Calculated properties

(111)-oriented L21 GaNbNi2 surface, Ga-terminated, with Ni beneath by r2SCAN -> work function φ 4.58 eV
(010)-oriented AuCuRhMg surface (space group Pmmm), MgAu-terminated, with RhCu beneath by r2SCAN -> work function φ 3.99 eV
(110)-oriented FeNb4P surface (space group P4/mcc), Nb-terminated, with FeP beneath by r2SCAN -> work function φ 3.83 eV
(10-11)-oriented Ru3Mo surface (space group P-6m2), Ru-terminated, with Ru and Mo beneath by r2SCAN -> work function φ 4.78 eV
Sr3Pd2Ag2Ge4 (space group Immm), (114) surface, ending in Ge over Ge and SrAg by r2SCAN -> work function φ 3.45 eV
(10-11)-oriented SnHgBa surface (space group P63/mmc), Ba-terminated, with Hg beneath by r2SCAN -> work function φ 2.49 eV
(101)-oriented α-TiO surface (space group C2/m), TiO-terminated, with TiO beneath by r2SCAN -> work function φ 2.71 eV [measured: TiO (phase not stated): work function 4.7 eV (photoemission spectroscopy)]
(100)-oriented Ir2Tm surface (space group Fd-3m), Tm-terminated, with 2 Ir beneath by r2SCAN -> work function φ 3.39 eV
Zr4O (space group R-3), (0001) surface, ending in half a plane of O over 3 Zr and 3 Zr by r2SCAN -> work function φ 4.02 eV
(10-10)-oriented Sn6Mn6Hf surface (space group P6/mmm), terminated by 2 Sn, with 4 Mn beneath by r2SCAN -> work function φ 4.41 eV
(101)-oriented InZr6Sc surface (space group P4/mmm), terminated by half a layer of ZrIn, with 2 Zr beneath by r2SCAN -> work function φ 3.63 eV
(001)-oriented Sc3Se surface (space group Cmcm), Sc-terminated, with Sc beneath by r2SCAN -> work function φ 3.25 eV
(101)-oriented AlAu2Ba surface (space group Pnma), Au-terminated, with Ba and Au beneath by r2SCAN -> work function φ 2.47 eV
(100)-oriented VZrP surface (space group Pnma), P-terminated, with V beneath by r2SCAN -> work function φ 4.57 eV
AuRuTe4 (space group P2/m), (10-1) surface, ending in Te over Au by r2SCAN+rVV10 -> work function φ 5.31 eV
(110)-oriented Co4Nb4Si7 surface (space group I4/mmm), terminated by 2 Si, with Si beneath by r2SCAN -> work function φ 4.98 eV